First-principles data

Ru(0001) surface with a 1/4 ML p(2×2) oxygen adlayer in hcp hollow sites, surface Ru atom (bonded to 9 Ru, and to C of the adsorbate; 1.2 Å below the adsorbate-free surface's top heavy atom) beside reacted Hf(MeCp)2Me(OMe) (split into C13H17HfO (on O) and CH3 (on Ru)), adsorbate coverage of 0.57 per nm² by r2SCAN+rVV10 (remark: other products may be lower) -> d_min(Ru–Ru) 2.58 angstrom, longest Ru–Ru bond 2.71 angstrom, ruthenium–carbon bond distance to the adsorbate 2.13 angstrom